Compound	Symmetry	System	Theory	Remark	Substitutional energy [eV]
hexagonal NbNi₂Al	P6₃/mmc, #194	Ga substituting for Al, on 1 of 8 sublattice sites	hybrid DFT (HSE06)	doubtful: it includes the strain energy of another functional's geometry	0.30